First-principles data

Within LAK on r²SCAN geometries, a Zn atom (bonded to 4 O at 1.94 to 1.99 Å) in non-crystalline InGaZnO4 formed by cooling at 3 kelvin per picosecond (pristine, quenched model 1) (remark: such values missed their lab check; a learned potential made the glass) is found to have a quadrupole coupling C_Q of ⁶⁷Zn of -20.5 MHz.
Within r²SCAN, a Zn atom (neighbours O at 1.96, 2.02 and 2.15 Å; H at 1.62 Å; nearest metal Zn at 2.81 Å; 1.62 Å from the defect) at interstitial H (charge -1; as H on metal; nearest metals Zn at 1.6 Å, Zn at 1.7 Å, Zn at 2.2 Å, Zn at 2.8 Å and Zn at 3.2 Å) in amorphous GaZnO_x (Ga/Zn = 1/5) (remark: such values missed their lab check; a learned potential made the glass; usually not the lowest form at this charge; includes a lasting rearrangement of the glass) is found to have a quadrupole coupling C_Q of ⁶⁷Zn of -20.1 MHz and a field-gradient asymmetry η of 0.68.
A Zn atom (bonded to 4 O; 2.75 Å from the defect) at an O vacancy (charge 0; the missing O was bonded to 2 In and 1 Zn; nearest metals In at 1.3 Å, In at 2.2 Å, Zn at 2.8 Å, Ga at 3.2 Å and In at 3.5 Å) in amorphous In-Ga-Zn oxide (In:Ga:Zn = 3:1:1) was studied in HSE06 on r²SCAN geometries (remark: such values missed their lab check; a learned potential made the glass; includes a lasting rearrangement of the glass), where its quadrupole coupling C_Q of ⁶⁷Zn equals -28.7 MHz.
Within r²SCAN, a Zn atom (bonded to 5 O; 3.89 Å from the defect) at interstitial H (charge -1; as H on metal; nearest metals In at 1.9 Å, In at 2.0 Å, In at 2.7 Å, In at 2.9 Å and In at 3.4 Å) in amorphous InZnO_x (In/Zn = 5/1) (remark: such values missed their lab check; a learned potential made the glass; usually not the lowest form at this charge; includes a lasting rearrangement of the glass) is found to have a quadrupole coupling C_Q of ⁶⁷Zn of -15.2 MHz and a field-gradient asymmetry η of 0.43.
Within r²SCAN, a Zn atom (bonded to 4 O; 2.93 Å from the defect) at an O vacancy (charge +2; the missing O was bonded to 1 In, 1 Ga and 2 Zn; nearest metals Zn at 2.4 Å, In at 2.5 Å, Zn at 2.7 Å, Zn at 2.9 Å and Ga at 3.0 Å) in a-InGaZnO (In:Ga:Zn = 1:1:2) (remark: such values missed their lab check; a learned potential made the glass; includes a lasting rearrangement of the glass) is found to have a quadrupole coupling C_Q of ⁶⁷Zn of 20.6 MHz and a field-gradient asymmetry η of 0.47.
Within r²SCAN, a Zn atom (bonded to 3 O at 1.82 to 1.94 Å) in a-InGaZnO (In:Ga:Zn = 4:1:1) (pristine, quenched model 2) (remark: such values missed their lab check; a learned potential made the glass) is found to have a quadrupole coupling C_Q of ⁶⁷Zn of 56.8 MHz and a field-gradient asymmetry η of 0.49.
Within LAK on r²SCAN geometries, a Zn atom (bonded to 4 O; 2.47 Å from the defect) at interstitial H (charge +1; as a hydroxyl; nearest metals Zn at 2.3 Å, Zn at 2.5 Å, Zn at 2.5 Å, In at 2.6 Å and In at 2.7 Å) in a-InGaZnO (In:Ga:Zn = 3:1:2) (remark: such values missed their lab check; a learned potential made the glass) is found to have a quadrupole coupling C_Q of ⁶⁷Zn of 25.1 MHz.
A Zn atom (bonded to 5 O; to 4 O without the defect; 3.76 Å from the defect) at interstitial H (charge -1; as H on metal; nearest metals Ga at 1.6 Å, Zn at 1.9 Å, Zn at 2.6 Å, Ga at 2.7 Å and Ga at 3.1 Å) in a-InGaZnO (In:Ga:Zn = 1:3:6) was studied in LAK on r²SCAN geometries (remark: such values missed their lab check; a learned potential made the glass; usually not the lowest form at this charge), where its quadrupole coupling C_Q of ⁶⁷Zn equals 24.0 MHz.